Calculated properties

| Crystal | Symmetry | Case | Functional | Remark | Result | observed |
|---|---|---|---|---|---|---|
| cesium cobalt oxide CsCoO2 | #46 | - | r²SCAN+U | - | E_f -1.37 eV/atom | - |
| nickel copper telluride Ni5CuTe2 | #139 | - | DFT-PBE | - | net magnetization 0.06 μB/atom | - |
| vanadium iron boride VFe2B2 | #115 | - | DFT (r2SCAN) | the magnetic order is undecided | maximum local magnetic moment 2.84 Bohr magnetons; volume magnetization μ0M 0.00 T; absolute spin polarisation at the Fermi level 0.0 %; energy of the lowest non-ferromagnetic order relative to the ferromagnetic state 0.0 meV per magnetic atom | - |
| BOF | #31 | - | DFT (r2SCAN) | - | cell volume per atom 9.1 Å³/atom | - |
| rock-salt CsCl | Fm-3m | - | DFT (r2SCAN) | - | net magnetization 0.00 μB/atom | - |
| SrEuCl2F2 | #99 | - | r²SCAN+U, with Eu²⁺ and U = 5 eV | - | bottom of the unoccupied 4f states (r2SCAN+U) 13.4 eV; uppermost filled 4f level position calculated with r2SCAN + Hubbard U 2.6 eV | - |
| cesium tantalum selenide CsTaSe5 | #20 | nonmagnetic calculation | r²SCAN+rVV10 | - | E_f -0.74 eV/atom | - |
| lutetium actinium tungsten oxide LuAcWO6 | #182 | - | DFT (r2SCAN) | - | E_f -3.22 eV/atom | - |
| NaPF6 | Fm-3m | - | DFT (r2SCAN) | - | density ρ 2.39 g cm⁻³; energy relative to competing phases 8 meV per atom; cohesive energy 4.17 eV/atom | density 2.369 g/cm³ (298 K) |
| LiTi3O5 | Cm | element: Li | derived from the filling of voids (a learned potential's choice of filling) | - | specific capacity Q at full Li insertion 113 mAh/g | - |
| Eu-Au-In compound EuAuIn2 | #63 | - | DFT (r2SCAN) | - | maximum local magnetic moment 6.85 Bohr magnetons; volume magnetization μ0M 0.84 T; absolute spin polarisation at the Fermi level 24 %; energy of the lowest non-ferromagnetic order relative to the ferromagnetic state 3 meV per magnetic atom | - |
| CaHfO2(OH)2 | #43 | - | r²SCAN+rVV10 | - | theoretical minimum vertical gap between the valence and conduction bands 5.46 eV | - |
| K2Mn3S4 | P2/c | - | DFT (r2SCAN) | - | density ρ 2.92 g cm⁻³; energy relative to competing phases -45 meV per atom; cohesive energy 3.88 eV/atom | K2Mn3S4 (orthorhombic): density 2.83 g/cm³ (single crystal, X-ray) |
| NaFe4S4 | Cm | - | hybrid DFT (HSE06) | - | theoretical minimum vertical gap between the valence and conduction bands 1.26 eV | - |
| Ta2O4TeI | #6 | - | hybrid DFT (HSE06) | - | theoretical band-gap energy 0.82 eV | - |
| strontium magnesium nitride SrMg2N2 | #164 | - | a fit to the RPA's screening (on r²SCAN's bands) | - | range-separation parameter of the model dielectric function 1.30 Å⁻¹ | - |